Computed values

[r2SCAN] AlIrZr (No. 38): reflectivity at 450 nm = 48 %, reflectivity at 550 nm = 55 %, reflectivity at 633 nm = 57 %, reflectivity at 650 nm = 57 %
[r2SCAN+U] CsMoS₂O₈ (No. 147): valence-band effective DOS at 300 K = 1.4e+21 per cm³, energy separation to the next valence band of the same spin = 0.30 eV, splitting between the highest spin-up and highest spin-down valence states = 1.43 eV
[r2SCAN+rVV10] RuAgCs₂Cl₆ (No. 225): magnetic moment per atom = 0.00 Bohr magnetons per atom
[r2SCAN+rVV10] HgCs₂Br₂F₂ (No. 139): atomic volume = 28.5 A^3/atom
[r2SCAN] MnSe (P63mc): paramagnetic Curie temperature θ_p = -652 K [experiment: MnSe (α, Fm-3m): Curie-Weiss temperature = -361 K (magnetic susceptibility)]
[r2SCAN+rVV10] Ba₃GeTe₄ (No. 31): minimum germanium–tellurium bond distance d_min = 2.76 Å, minimum barium–tellurium bond distance d_min = 3.43 Å
[HSE06] OsLiRbCl₆ (No. 149): calculated smallest valence-to-conduction band separation at the same k-point = 1.57 eV
[r2SCAN+SOC] KGeIO₆ (No. 149): valence-band spin splitting = 8 meV, spin-splitting energy ΔE (CB) = 0.00 meV
[r2SCAN] Mo₅Ta₇ (No. 65) (remark: metallic, and in good metals electrons carry most of the heat): B/G = 3.06, longitudinal sound velocity = 4.81 km s⁻¹, v_t = 2.29 km s⁻¹, average acoustic velocity = 2.58 km s⁻¹, Debye temperature = 299 K, κ_ph,min = 0.79 W/(m·K)
[r2SCAN] SrMgZn2 (P63/mmc): C_abs/V of a small sphere in water (400–700 nm) = 23 μm²/μm³, C_abs/V of a small sphere in water (700–1350 nm) = 7.7 μm²/μm³
[HSE06] HfZrS4 (C2/m): calculated smallest valence-to-conduction band separation at the same k-point = 1.86 eV, calculated SOC-corrected band gap = 1.65 eV, calculated direct band gap with SOC = 1.80 eV
[r2SCAN] Fe₅WTi₆ (No. 71): avg. Bader vol. (Ti) = 10.2 Å^3, avg. Bader vol. (W) = 21.8 Å^3, avg. Bader vol. (Fe) = 16.8 Å^3